Calculated properties

With r²SCAN shifted to the HSE06 gap, we obtain for Y2InNpO8 [Cmmm, #65] a static refractive index n(0) of 2.09, an ε_inf of 4.38, a real part of the complex refractive index at 589 nm of 2.18, a zero-frequency electronic birefringence Δn(0) of 0.149, an optical anisotropy Δn (589 nm) of 0.163 and an Abbe no. of 16.

Calculations on FeI2Br [Imm2, #44] with HSE06 yield a calculated VBM–CBM gap of 1.52 eV.